Q: What does HISS give for an O vacancy with added N near the interface of amorphous SiO2 on amorphous InGaZnO4 (5.6 Å into the amorphous SiO2 from interface 1) (remark: one site in one model; a metastable level in HSE06; the passivant doesn't stay bonded at the defect; includes a wider rearrangement of the stack; an unsure charge correction; the same calculation in HSE06 missed its lab check)?
A: The transition level above valence band of amorphous InGaZnO4 (+4/+3) is 0.59 eV.

Q: What does HISS give for O interstitial near the amorphous Al2O3/amorphous InGaZnO4 interface (0.5 Å into the amorphous InGaZnO4 from interface 2, bonded to 1 O + 1 Zn at charge +2, bonded to 1 Al + 2 In + 1 Zn at charge -2) (remark: one site in one model; not converged with the cell's size; the same calculation in HSE06 missed its lab check)?
A: The transition level above valence band of amorphous InGaZnO4 (+2/+1) is 1.18 eV.

Task: estimate the DFT-r2SCAN result for C_O + H near the interface of amorphous HfO2 on amorphous InGaZnO4 (3.1 Å into the amorphous InGaZnO4 from interface 1) (remark: one site in one model; one charge is only metastable; the glass itself may hold the carrier; its depth differs with its charge; the same calculation in HSE06 missed its lab check).
Answer: transition level above valence band of amorphous InGaZnO4 (+1/0) 2.48 eV